Compound & Symmetry & Case & Method & Remark & Result \\
\hline
GeS2 & I-42d, No. 122 & - & r²SCAN & without LO-TO splitting & top zone-centre optical mode 404 cm⁻¹ \\
HgMnSeTe & Cm, No. 8 & - & LDA & - & net magnetic moment μ 0.00 μB per atom \\
Sr3BAsO3 & P63/mmc, No. 194 & at the lattice parameters of Ca3BAsO3 & HSE06 & - & calculated smallest valence-to-conduction band gap at the same k-point 3.068 eV \\
Ge2As2O & Cmc21, No. 36 & - & LDA & - & effective mass of electrons 0.26 m₀ \\
Y2CN2O2 & P-3m1 & - & PBEsol & - & calculated E_gap 3.90 eV \\
MgSe2 & C2/m & - & HSE06 & - & atomic volume 24.8 Å3/atom \\
magnesium cadmium zinc selenide Mg2CdZnSe4 & P-42m, No. 111 & - & SevenNet-0 (machine-learned potential) & without LO-TO splitting & top zone-centre optical mode 261 cm⁻¹ \\
chalcostibite CuSbS2 & - & +2.4% (100) biaxial strain & r²SCAN & - & largest S–ligand distance in the first coordination shell 2.422 Å; strain perpendicular to the (100) plane -0.831 % \\
yttrium gallium selenide YGaSe2 & R-3m, No. 166 & - & WC & - & Debye temperature from elastic constants 266.9 K \\
MgSn2 & P-62m & - & LDA & - & ΔH_f -0.05 eV atom⁻¹ \\
scandium aluminum gallium silicide Sc6AlGaSi4 & C2/m, No. 12 & +1.6% biaxial strain in (001), no Poisson relaxation & r²SCAN & - & D(E) averaged from about 0.4 eV below to about 0.4 eV above E_F 0.522 states/eV per atom; strain energy per atom 7.496 meV per atom; direction-averaged in-plane stress σ_ip (positive for tension) 3.830 GPa \\
KFePb2O6 & R3 & - & optPBE-vdW & not the ground state & atomic volume 15.0 Å3/atom \\
Zn3SnSe2STe & Cm, No. 8 & - & PET-MAD-S 1.6 (machine-learned potential) & - & Hill shear modulus 13.77 GPa; VRH Young's modulus 37.51 GPa; Poisson's ratio (Voigt–Reuss–Hill average) 0.362; polycrystalline longitudinal sound velocity 3.510 km s⁻¹; polycrystalline transverse sound velocity 1.633 km s⁻¹; Debye temperature from elastic constants 186.2 K \\
ordered InSb0.5P0.5 & Cm, No. 8 & - & PET-MAD-S 1.6 (machine-learned potential) & - & polycrystalline longitudinal sound velocity 4.005 km s⁻¹; polycrystalline transverse sound velocity 2.148 km s⁻¹; Debye temperature from elastic constants 229.7 K \\
BaBS3 & P1, No. 1 & - & SevenNet-0 (machine-learned potential) & - & atomic volume 26.4 Å3/atom \\
cesium sodium oxide CsNaO & P4/nmm, No. 129 & - & TM & doubtful: it relaxed to a cell whose proportions differ from the given one's by over 8% & effective mass of electrons 0.34 m₀ \\